an individual Na atom on the (111) surface of Au was studied in GGA-PBEsol (remark: the same calculation in r2SCAN+rVV10 missed its lab check on metal adatoms), where its energy of adsorption from the free atom (negative for stable adsorption) equals -2.447 eV.
Within r2SCAN+rVV10, a surface Hf atom (bonded to 6 O and H; 2.0 Å below the adsorbate-free surface's top heavy atom) beside the adsorbed product of the step O-H* + SiH3(NiPr2) → O-SiH3* + HNiPr2 on hydroxyl-terminated monoclinic HfO2 (-111) (terminal OH: 2.3 nm⁻², bridging OH: 2.3 nm⁻², H2O: 2.3 nm⁻²) (θ = 0.76 nm⁻²) (remark: the product may have lower forms) is found to have a minimum Hf–O bond length of 2.01 Å, a d_max(Hf–O) of 2.19 Å and a Hf-H bond distance of 2.27 Å.
Within rev-vdW-DF2, a parallel bilayer of CdI2-type ZnCl2 on HfS2 sliding from AbC AbC to AbC BcA stacking (registry given bottom first, anions in caps, strained to a shared lattice constant a) (remark: not checked against measurements) is found to have a lattice constant of 3.591 Å, a change in the electrostatic potential step (top vacuum minus bottom vacuum) of -29.5 mV, a 2D ferroelectric polarization (half the magnitude of the out-of-plane dipole change per area on switching) of 0.131 pC/m and a peak interlayer shear stress out of AbC AbC stacking of 315 MPa.
The removal of one surface atom as Ge(g) on O-covered buckled-dimer Si0.5Ge0.5(100)-p(2×2) (13.1 O per nm², starting from the bare surface) (1.23 nm² supercell) was studied in rev-vdW-DF2//r2SCAN+rVV10 (remark: not checked against measurements; a rebuilt layer, which a real surface needn't reach; an upper bound; one random arrangement of the alloy), where its energy cost of removal at the easiest site found, with any ligands abstracted from the surface equals 4.08 eV.
polar orthorhombic (Pca21) HfO2 with Ba on 6.25% of the cation sites and compensating vacancies on 3.12% of the O sites (single-domain (111) epitaxial film at -2% in-plane biaxial strain, single Hf30Ba2O62 SQS, 1 ∥ long axis, 3 ∥ polarization defined relative to the fluorite phase) was studied in r2SCAN+rVV10 (remark: not checked against measurements), where its elastic stiffness constant C44 equals 96 GPa, its elastic stiffness constant C55 equals 90 GPa and its elastic stiffness constant C66 equals 118 GPa.
Within LC-ωPBE-D3(BJ)/SMD//B3LYP-D4, the Ti–O scission reaction between H3PO4 and a water-solvated titanium silicate cluster (TiF3-OSi(OH)3) (3 additional explicit water molecules, 1 M etchant, pathway in which the metal first binds the incoming group) (remark: this method missed its lab check; includes the metal's uptake of water; the metal may hold too few waters; forms with a further bridge, which can be much lower, were left out) is found to have a ΔG of the reactant complex vs. separated reactants (25 °C) of -28.8 kJ/mol, a G(TS1) − G(separated reactants) for Ti–O formation at 25 °C of -5.7 kJ/mol, a Gibbs free energy of the first intermediate (bond intact, new non-water ligand on the metal) relative to the separated reactants at 25 °C of -44.2 kJ/mol, a G(TS2) − G(separated reactants) for H transfer at 25 °C of -25.9 kJ/mol, a Gibbs energy of the 2nd intermediate with respect to the infinitely separated reactants at 25 °C (bond retained, new group other than water coordinated to the metal) of -29.3 kJ/mol and a free energy of the third transition state (Ti-O bond breaking) with respect to the isolated reactants at 25 °C of 3.1 kJ/mol.
Within HSE06 ΔSCF on r2SCAN+rVV10 geometries, a surface O atom (bonded to Ti, and to Ti of the adsorbate; 0.3 Å above the adsorbate-free surface's top heavy atom) beside the adsorbed product of the step O-Ti(OtBu)3* + H2O → O-Ti(OH)(OtBu)2* + tBuOH (earlier: Ti(OtBu)4 binds at O-H and loses OtBu as tBuOH) on hydroxylated anatase TiO2(001), with 4.7 terminal OH per nm² (coverage 0.78 per nm²) (remark: its lab check passed, but had no case like this; the real surface's full reconstruction is left out; the product may have lower forms) is found to have a binding energy Eb of the oxygen 1s level with respect to the vacuum level of the surface without adsorbates (calibrated to one measured line) of 535.42 eV and an O 1s core-level shift with respect to the substrate line of -0.34 eV.
F on O's site in amorphous In-Ga-Zn oxide (In:Ga:Zn = 2:2:1) (at an O site originally bonded to In at 2.05 Å, In at 2.13 Å, In at 2.16 Å) was studied in r²SCAN (remark: a learned potential made the glass; not checked against measurements; one site in one model; includes a lasting rearrangement of the glass), where its Ec − ε(+/-) equals -0.43 eV.
Within r2SCAN ΔSCF on r2SCAN+rVV10 geometries, an O atom (bonded to Ga and As of the surface) of adsorbed atomic O on bare GaAs(110) (coverage 0.74 per nm²) (remark: its lab check passed, but had no case like this; a bond of the surface opens) is found to have a binding energy Eb of the oxygen 1s level with respect to the vacuum level of the surface without adsorbates (calibrated to one measured line) of 534.79 eV.
Within r²SCAN, Ti on Si's site near the interface of SiO2 on the polar faces of 4H-SiC (1.3 Å into the 4H-SiC from interface 2, the C face, (000-1), of 4H-SiC against SiO2, at a site bonded to 4 C) (remark: one site in one model) is found to have a U_eff = E(q+1) + E(q−1) − 2E(q) at q = 0 of 2.84 eV.
Within rev-vdW-DF2, Ru(Me-amd)2(CO)2 adsorbed on Ru(0001) precovered with 13.2 Al per nm² (1.59 nm² cell, Me-amd: N,N'-dimethylacetamidinate) (remark: this method missed its lab check on clean surfaces; the search may have missed a lower arrangement of the layer; the clean surface was searched harder than the layer; it binds differently on the clean surface) is found to have a coverage-induced change in adsorption energy from the clean surface (positive if weaker) of 2.89 eV.
Within PBEsol ΔSCF on r2SCAN geometries, an O atom (bonded to 3 Zr at 2.02 to 2.12 Å; 3.5 Å from the defect's centre; 4.2 Å into the monoclinic ZrO2(010) from the electrode's outer plane) at interstitial F (2.1 Å into the monoclinic ZrO2(010) from the electrode's outer plane) in a stack of m-ZrO2(010) with TiN(001) top and bottom electrodes and 5.5 additional O atoms per nm² (remark: atoms' shifts narrowly missed their lab check; one small model of the interface; includes a wider rearrangement of the stack) is found to have a change in the same atom's O 1s binding energy on introducing the defect of 0.30 eV, a contribution of initial-state effects to the oxygen 1s XPS shift compared with the same atom without the defect of 0.24 eV and a screening part of the defect-induced O 1s core-level shift (same atom, with vs. without the defect) of 0.06 eV.
the reaction Cu(hfac)(vtms)* → Cu(hfac)* + vtms* on Al-terminated θ-CuAl2(001) precovered with 1.6 hfac per nm² (1.83 nm² cell, hfac: hexafluoroacetylacetonate, vtms: vinyltrimethylsilane, SiC5H12) was studied in harmonic transition-state theory on rev-vdW-DF2 (remark: this method missed its lab check on clean surfaces' barriers; the surface itself rearranges; the layer rearranges into a higher form than its reference, and a lower one may exist; may be too fast, as any rise to the separated fragments isn't counted; further bonds break past the saddle), where its log10(k1/s⁻¹), forward step, T = 200 °C equals 3.4, its log10(k1/s⁻¹), forward step, T = 300 °C equals 5.3, its log10(k1/s⁻¹), forward step, T = 400 °C equals 6.6 and its log10 of the unblocked reaction probability per gas-surface encounter at 300 °C (no blocking by the layer) equals 0.0.
B on Be's site in wurtzite BeO (space group P63mc) (charge -3, atom: O with 1 B at 1.38 Å and 2 Be at 1.53 to 1.57 Å, 1.4 Å from the defect) was studied in HSE06 ΔSCF on r2SCAN geometries (remark: such values missed their lab check), where its O 1s binding energy shift with respect to the pristine bulk equals -2.75 eV.
Within B3LYP-D4/C-PCM, transition state no. 3 for Si-N bond cleavage of the silicon nitride cluster model SiF3-NHSiF3 by aqueous H3O⁺-assisted acid hydrolysis (3 further explicit waters, etchant at 1 mol/L, associative path; at this point: H transfer) is found to have a Si-N bond distance (bond to the leaving group) of 1.838 Å and an imaginary frequency magnitude of 797 1/cm.
Within rev-vdW-DF2, the band of the bend of CH bonded to two C and Hf (mixed with the C-C stretch of CH bonded to two C and Hf; the 3rd highest in wavenumber of 6 such; 2 modes per cell) at the reacting site before the step O-H* + (O)2Hf(C5H5)(NMe2)* → (O)3Hf(C5H5)* + HNMe2 (earlier: HfCp(NMe2)3 binds at O-H and loses NMe2 as HNMe2, then the grafted group loses NMe2 as HNMe2 to another O-H) on a-SiO2 with 4.1 surface OH sites per nm² (1.5 nm² surface cell) (remark: such values missed their lab check in r2SCAN+rVV10; one small patch, and a learned potential made the glass) is found to have an intensity-weighted average harmonic wavenumber of 1053 1/cm.
A pair of fluorine atoms substituting for molybdenum in off-center positions in Mo (space group Im-3m, no. 229) (108-site supercell, 2.30 Å apart on lattice sites 3.15 Å apart, 2 shared host neighbours, one F beside 4 Mo, the other beside 5 Mo) was studied in RPBE on rescaled r2SCAN geometries (remark: the same calculation in r2SCAN missed its lab check on indium's pairs in Cu and Ag; may include binding to the vacancy beside F; the interaction reaches far, so further shells and periodic images may matter), where its binding energy (positive for attraction) equals 1.401 eV.
The F_O–H_i complex in α-Al2O3 (space group R-3c, no. 167) (total magnetic moment 1 μB for q = +3 and 0 μB for q = +2, metastable configuration at q = +3) was studied in DD-r2SCAN (remark: the pair isn't bound at some charges; such barriers missed their lab check, and real ones can be far lower), where its classical thermal barrier for hole capture from the 1D configuration-coordinate model, starting charge state +2 equals 0.03 eV and its Marcus barrier for hole capture in charge state +2 equals 0.04 eV.
Within RPBE//rev-vdW-DF2, Cl* on Si-terminated NbSi2(10-12) with F preadsorbed at a coverage of 11.7 nm⁻² (supercell area of 1.53 nm²) (remark: the same calculation in rev-vdW-DF2 missed its lab check on clean surfaces; the surface itself rearranges; the layer rearranges into a lower form than its reference; the layer has a lower arrangement that the search missed; may include a further rebuilding of the surface) is found to have an E_ads (negative if bound) of -3.20 eV.
An O atom (bonded to 3 In and 1 Zn; 2.88 Å from the defect) at an O vacancy holding one H (charge -1; as H on metal; the missing O was bonded to 4 In; nearest metals In at 1.7 Å, In at 1.9 Å, In at 2.6 Å, In at 2.6 Å and In at 4.0 Å) in amorphous In-Ga-Zn oxide (In:Ga:Zn = 10:1:1) was studied in LAK on r2SCAN geometries (remark: such values missed their lab check; a learned potential made the glass; it may ionize in a larger cell; metals trap two of the electrons, and in HSE06 such forms are almost never as stable as charge +1), where its electric quadrupole coupling constant C_Q of the O-17 nucleus equals 2.93 MHz.
An ordered monolayer of the amine C4H11N (R-NH2 → RNH2*, R = butyl) on bare CoSi2(111), ending in a Si-Co-Si trilayer (grafting density 4.1 molecules/nm², 2 per simulation cell) was studied in r2SCAN+rVV10 on rev-vdW-DF2 geometries (remark: not checked against measurements), where its φ (uncoated substrate) equals 5.34 eV.
a 3-atom Mg cluster on TiN(111), with a full layer of F in the places of the next N (lowest flat-lying form) was studied in r2SCAN+rVV10 (remark: an idealized termination), where its smallest Mg-Mg separation within the cluster equals 2.97 Å, its d_min to surface F equals 2.06 Å, its net Hirshfeld spin moment of the cluster equals 0.3 μ_B and its cluster/support interaction energy with the isolated cluster kept at its adsorbed geometry (positive for attraction) equals 1.57 eV.
the reaction SiH3CH3* → SiH2CH3* + H* on Si-terminated PtSi(011) (axes b < a < c) precovered with 5.1 F per nm² (1.58 nm² cell) was studied in harmonic transition-state theory on rev-vdW-DF2 (remark: this method missed its lab check on clean surfaces' barriers; it may split as it lands), where its log10(k1/s⁻¹), forward step, T = 200 °C equals 8.3, its log10(k1/s⁻¹), forward step, T = 300 °C equals 9.0 and its log10(k1/s⁻¹), forward step, T = 400 °C equals 9.5.
An O atom (bonded to 2 In and 2 Ga at 1.97 to 2.18 Å) in a-In-Ga-O (cation ratio In:Ga = 2:1) (defect-free, melt-quenched sample 3) was studied in r²SCAN (remark: such values missed their lab check; a learned potential made the glass), where its electric quadrupole coupling constant C_Q of the O-17 nucleus equals -2.11 MHz and its asymmetry parameter of the nuclear quadrupole interaction equals 0.34.